{"compound": "AcTaO4", "space_group": "#36", "method": "DFT-HSE06", "ΔHf [eV per atom]": -3.36}
{"compound": "Gd2Hg", "space_group": "#62", "method": "r2SCAN+rVV10", "ΔHf [eV per atom]": -0.41}
{"compound": "ZrPd2Cu", "space_group": "I4/mmm", "method": "DFT-r2SCAN", "ΔHf [eV per atom]": -0.61}
{"compound": "CaMg28Cr2VO32", "space_group": "#42", "method": "DFT-HSE06", "ΔHf [eV per atom]": -2.70}
{"compound": "BiSc3Nb4(PO4)8(SO4)4", "space_group": "#1", "method": "r2SCANh", "ΔHf [eV per atom]": -2.44}
{"compound": "Sc2Mg4Co", "space_group": "#139", "method": "DFT-r2SCAN", "ΔHf [eV per atom]": -0.13}
{"compound": "post-perovskite NaIrO3", "method": "r2SCAN+rVV10", "ΔHf [eV per atom]": -1.22}
{"compound": "Cs3SrEu4Mo8O32", "space_group": "#22", "method": "DFT-r2SCAN", "ΔHf [eV per atom]": -2.56}
{"compound": "Pt7Sn(SO4)8", "space_group": "#2", "method": "DFT-HSE06", "ΔHf [eV per atom]": -1.00}
{"compound": "Ra3SnO4", "space_group": "Pmn21", "method": "DFT-r2SCAN", "ΔHf [eV per atom]": -2.29}
{"compound": "perovskite GdTiO3", "method": "r2SCAN+rVV10", "ΔHf [eV per atom]": -3.56}
{"compound": "MoTeSe", "space_group": "#164", "method": "r2SCAN+rVV10", "ΔHf [eV per atom]": -0.50}